When cyclic C(CH3)CH2CH2CHCH adsorbed on the Ru(0001) surface is calculated with rev-vdW-DF2 (remark: this method missed its lab check), the formation energy with CH4(g) and H2(g) as reference states is 3.91 eV.